Calculated properties

With LDA on r²SCAN+rVV10 geometries, we obtain for a shorted SrRuO3(001)/PbTiO3(001)/SrRuO3(001) MFM stack (tetragonal P4mm ferroelectric, SrO electrode termination) (17 cation planes thick, ending in TiO2, cubic perovskite SrRuO3 strained to fit the film, abrupt single-domain model, with Hf in place of all the outermost cations at its top interface, polarized away from the top interface) (remark: the same calculation in HSE06 missed its lab check; sensitive to spin; carriers spilled into the film in r2SCAN+rVV10, so barriers and fields reflect a pinned band edge, not the interface) an electron Schottky barrier height with polarization pointing away from the interface of 0.72 eV, an electron SBH at the interface on the head side of the polarization vector of -0.34 eV, a p-type Schottky barrier with polarisation pointing away from the interface of 0.85 eV and a depth of the valence-band maximum below the electrode Fermi level (P toward the interface) of 1.91 eV.